Calculated properties

At the HSEsol level, Ge1 Si1 (001) (Pnma, #62) (6.8 Å slab, dangling bonds saturated with H) shows a conduction band minimum below the vacuum level of 3.45 eV.
According to optB88-vdW, an atomically thin sheet of S3 Sb4 Te3 has a conduction band minimum below the vacuum level of 4.93 eV.
At the PBEsol+D3(BJ) level, an atomically thin sheet of Sb2 Se1 Te2 (R3m, #160) (3 layers thick) (remark: doubtful) shows a conduction band minimum below the vacuum level of 5.18 eV.
At the HSE06@PBE level, the (010) surface of Li3Al2GaO6 (C2/m) (8.5 Å film) shows a conduction band minimum below the vacuum level of 2.30 eV.
At the PBE+D3(BJ) level, an atomically thin sheet of Bi1 S1 Sb1 Te2 (R3m, #160) (number of layers: 1) (remark: doubtful) shows a conduction band minimum below the vacuum level of 4.23 eV.
According to PBE, a (11-20)-cut slab of yttrium orthoaluminate (YAlO3) (slab thickness of about 8 Å, surface indexed in the ordered cell) has a conduction band minimum below the vacuum level of 2.41 eV.
At the PBE0@PBE level, tetragonal hafnium dioxide (100) (film thickness 7.0 Å) shows a conduction band minimum below the vacuum level of 1.00 eV. In experiments on HfO2 (phase not stated), the electron affinity is 2.7 eV.
According to HSEsol, a sheet of ZrSnS4 (C2/m) (2 layers) has a conduction band minimum below the vacuum level of 6.22 eV.
At the HSE06@PBE level, a sheet of BiSb3S3Te3 (remark: doubtful) shows a conduction band minimum below the vacuum level of 4.01 eV.
According to PBEsol, C2 Si1 W1 (11-20) (P3m1, #156) (film thickness 7.7 Å) has a conduction band minimum below the vacuum level of 4.76 eV.
According to PBE+D3(BJ), an atomically thin sheet of Mo1 S1 Te1 (Cm, #8) (number of layers: 1) (remark: doubtful) has a conduction band minimum below the vacuum level of 3.54 eV.
According to RPBE, the (100) face of zirconium titanate (ZrTiO4) (Pmma, #51) (film thickness 7.8 Å) has a conduction band minimum below the vacuum level of 4.09 eV.